Computed values

We ran optB88-vdW//rev-vdW-DF2 on the reaction CH2CC* + O* → CHCC* + OH* on Rh(211) (remark: not checked against measurements) and found that its reaction energy with each species adsorbed separately is 0.22 eV.